DFT results

orthorhombic VTa<sub>2</sub>N<sub>5</sub> (space group Pnma)
functional: r²SCAN
density: 9.07 g/cm³
energy above competing phases: 209 meV/atom
cohesive energy: 6.55 eV/atom

Fe32AsSe8S23 (space group Cmm2)
functional: r²SCAN
density: 4.14 g/cm³
states at Fermi level: 0.20 per eV per atom

orthorhombic VNb<sub>2</sub>O<sub>5</sub> (space group Pca2<sub>1</sub>)
functional: r2SCAN+U
formation energy: -2.74 eV per atom

SrCa2BiN3 (space group Imm2)
functional: r²SCAN
formation energy: -0.80 eV per atom

monoclinic ZrRhTe<sub>4</sub> (space group C2/m)
functional: r2SCAN+rVV10
formation energy: -0.74 eV per atom

orthorhombic MgSb<sub>2</sub>S<sub>4</sub> (space group Pnma)
functional: r2SCAN+rVV10
formation energy: -0.71 eV per atom

orthorhombic vanadium(IV) oxide (VO<sub>2</sub>) (space group Pmn2<sub>1</sub>)
functional: r2SCAN+U
density: 4.65 g/cm³
lab value: VO2 (P21/c): density 4.65 g/cm³

FeAuSi2 (space group R-3m)
functional: r²SCAN
remark: the magnetic order is undecided
largest atomic moment: 1.72 μB
magnetisation: 0.00 T
size of the spin polarisation at Fermi level: 0.00 %
lead of parallel spins over the best other order: 0.0 meV per magnetic atom

Y4InN5 (space group P3m1)
functional: r²SCAN
formation energy: -1.55 eV per atom

BaIn2BiSb (space group Pm)
functional: r2SCAN+rVV10
density: 6.81 g/cm³
energy above competing phases: -2 meV/atom
cohesive energy: 3.19 eV/atom

monoclinic HfFeNiO<sub>5</sub> (space group P2<sub>1</sub>/c)
functional: r2SCAN+U
formation energy: -2.20 eV per atom

rhombohedral zinc telluride (ZnTe) (space group R3m)
functional: r2SCAN with spin-orbit coupling
spin splitting at the valence edge in r2SCAN: 0.000 meV
linear coefficient of the valence edge's spin splitting in r2SCAN: 0.00 eV Å
share of Rashba's pattern in the valence edge's spins in r2SCAN: 0.00 %
spin splitting at the conduction edge in r2SCAN: 0.000 meV
linear coefficient of the conduction edge's spin splitting in r2SCAN: 0.03 eV Å

α-copper(II) pyroarsenate, double counting: following, bands: r2scan, kelvin: 600
functional: r2SCAN+DMFT at 600 K
magnetic ions' share of the states at the poorer edge of the gap by DMFT, taken as 0 if there is no gap or a wide band sets it: 49 %

tetragonal Al<sub>2</sub>RhFe (space group P4/nmm), (111) surface plane
functional: r²SCAN
surface energy: 1.87 J/m²

cubic Mo<sub>2</sub>BeO<sub>4</sub> (space group Fd-3m)
functional: r2SCAN+U
formation energy: -1.96 eV per atom

triclinic Sc<sub>3</sub>Se<sub>5</sub> (space group P-1)
functional: r2SCAN+rVV10
volume: 24.0 Å³ per atom

orthorhombic NiZnCuO<sub>3</sub> (space group Cmcm)
functional: r2SCAN+U
largest atomic moment: 1.66 μB
magnetisation: 0.00 T

hexagonal Ti<sub>3</sub>Y<sub>2</sub>B<sub>2</sub> (space group P6<sub>3</sub>/mmc)
functional: r²SCAN
volume: 17.1 Å³ per atom

Pd2CdPb (space group Fm-3m)
functional: r2SCAN+rVV10
net magnetic moment: 0.00 μB per atom

hexagonal Fe<sub>11</sub>O<sub>16</sub> (space group P6<sub>3</sub>mc)
functional: r2SCAN+U
calculated least direct gap: 0.80 eV

monoclinic BeFe<sub>2</sub>Hf<sub>2</sub>SiH<sub>2</sub> (space group C2/m)
functional: GGA-PBEsol
formation energy: -0.43 eV per atom

triclinic Sb<sub>8</sub>Se<sub>3</sub>S<sub>9</sub> (space group P-1)
functional: r2SCAN+rVV10
calculated band gap: 1.31 eV

Hf5CuAs3 (space group P63/mcm)
functional: r²SCAN
volume: 17.6 Å³ per atom

monoclinic ZnCu<sub>7</sub>O<sub>6</sub> (space group C2/m)
functional: r2SCAN+U
largest atomic moment: 0.65 μB
magnetisation: 0.00 T
lead of parallel spins over the best other order: -9.7 meV per magnetic atom

rhombohedral Bi2Te3 (space group R-3m)
functional: rev-vdW-DF2
net magnetic moment: 0.00 μB per atom

tetragonal Pd<sub>2</sub>Fe<sub>4</sub>Ba<sub>3</sub>As<sub>6</sub> (space group I4/mmm), (105) surface plane
functional: r²SCAN
surface energy: 0.72 J/m²

tetragonal MoNb<sub>2</sub>Te<sub>4</sub> (space group P4/m)
functional: r2SCAN+rVV10
formation energy: -0.34 eV per atom

orthorhombic Zn<sub>4</sub>SiN<sub>4</sub> (space group Cmc2<sub>1</sub>)
functional: r²SCAN
net magnetic moment: 0.00 μB per atom

monoclinic Ba<sub>3</sub>CS (space group C2/m)
functional: r²SCAN
remark: the magnetic order is undecided
largest atomic moment: 0.05 μB
magnetisation: 0.04 T
size of the spin polarisation at Fermi level: 9 %

Cu2SiO3 (space group P21)
functional: r²SCAN
formation energy: -1.71 eV per atom

PdPt7 (space group Fm-3m), no spin
functional: r²SCAN
bulk modulus: 263 GPa

tetragonal AlMnB<sub>4</sub> (space group I-4m2)
functional: r²SCAN
bulk modulus: 176 GPa